Computed values

## alpha-quartz silicon dioxide (P3221), interstitial oxygen (O_{i}), charge +1, C1 symmetry, atom: the defect's O, with 1 O and 1 Si as neighbours
DFT-r2SCAN results
highest local vibrational mode (LVM) frequency with only this atom allowed to move: 884 1/cm
Einstein-oscillator wavenumber ν̃_E for one atom vibrating along its second-stiffest axis in an otherwise rigid lattice: 538 1/cm
Einstein wavenumber along the softest principal axis (all other atoms fixed): 212 1/cm